DFT results

Task: estimate the DD-RSH-CAM result for cubic KCaCl$_{3}$.
Answer: calculated E$_{g}$^dir − E$_{g}$ (DD-RSH-CAM) 0.32 eV

Task: estimate the optB86b-vdW result for Bi$_{2}$Ge$_{2}$S$_{5}$ [P$\bar{3}$m1, no. 164].
Answer: atomic volume 23.3 Å3/atom